DFT results

YH2Br (R-3m, no. 166) by r2SCAN+rVV10 => net magnetization 0.00 μB/atom